Simulation summary

According to PBE+D3(BJ), an isolated sheet of indium monotelluride (two layers, parallel, Te over Te) has a theoretical direct gap E_g,dir of 1.276 eV.

At the HSE06@PBE level, an isolated sheet of InSbSeTe2 (two layers, turned 180°, Te over Se) shows a theoretical direct gap E_g,dir of 0.882 eV.

According to HSE, an isolated sheet of LaLuGeI2 has a theoretical direct gap E_g,dir of 0.992 eV.

At the HSE06@PBE level, an isolated sheet of tungsten disulfide shows a theoretical direct gap E_g,dir of 2.465 eV.

According to rev-vdW-DF2, a sheet of WTe2 (two layers, turned 180°, Te over W) has a theoretical direct gap E_g,dir of 1.041 eV.

At the r²SCAN level, a sheet of InS (two layers, turned 180°, S over a hollow) shows a theoretical direct gap E_g,dir of 1.758 eV.

According to GGA-PBEsol, an isolated sheet of molybdenum ditelluride (two layers, parallel, Te over Te) has a theoretical direct gap E_g,dir of 1.177 eV.

At the PBE+D3(BJ) level, an isolated sheet of indium monoselenide (two layers, parallel, Se over a hollow) shows a theoretical direct gap E_g,dir of 1.096 eV.